monoclinic CaWF5 (C2/c, No. 15) by r²SCAN+U => C44 27.8 GPa, C55 53.3 GPa, C66 9.2 GPa, C15 63.4 GPa, C25 -20.6 GPa, C35 -19.9 GPa
BaCa2Ge3O9 (P-1) by r2SCAN => C11 152 GPa, C12 51.2 GPa, C13 52.0 GPa, C22 124 GPa, C23 41.4 GPa, C33 158 GPa
orthorhombic VMnCoPt (Pmmm, No. 47) by r2SCAN => C44 142 GPa, C55 134 GPa, C66 120 GPa
triclinic C6H10Ag2I2N2S2 (P-1, No. 2) by r²SCAN+rVV10 => C45 0.6 GPa, C46 0.1 GPa, C56 2.3 GPa
orthorhombic FeIr3 (Cmmm, No. 65) by r2SCAN => C11 549 GPa, C12 241 GPa, C13 124 GPa, C22 480 GPa, C23 240 GPa, C33 583 GPa
orthorhombic Y2NiPt (Amm2, No. 38) by r2SCAN => C11 119 GPa, C12 90.3 GPa, C13 93.4 GPa, C22 114 GPa, C23 65.1 GPa, C33 135 GPa
monoclinic C14H13PS (P2_1, No. 4) by r²SCAN+rVV10 => C44 6.9 GPa, C55 4.1 GPa, C66 4.4 GPa, C15 -2.4 GPa, C25 0.7 GPa, C35 1.0 GPa
monoclinic Sc4SiTe3 (P2/c, No. 13) by r2SCAN => C11 121 GPa, C12 36.0 GPa, C13 47.4 GPa, C22 116 GPa, C23 43.1 GPa, C33 110 GPa
AuSn2 (Pnnm) by r2SCAN => C11 84.3 GPa, C12 58.3 GPa, C13 70.5 GPa, C22 138 GPa, C23 54.2 GPa, C33 68.7 GPa
tetragonal YCr4Al8 (I4/mmm, No. 139) by r2SCAN => C11 233 GPa, C12 29.8 GPa, C13 40.9 GPa, C33 189 GPa, C44 88.5 GPa, C66 75.0 GPa
hexagonal BaGeTeO6 (P-6c2, No. 188) by r2SCAN => C11 226 GPa, C12 109 GPa, C13 52.8 GPa, C33 131 GPa, C44 33.9 GPa
tetragonal Zr5Si2Sb (I4/mcm, No. 140) by r2SCAN => C11 260 GPa, C12 62.0 GPa, C13 84.8 GPa, C33 174 GPa, C44 74.0 GPa, C66 80.7 GPa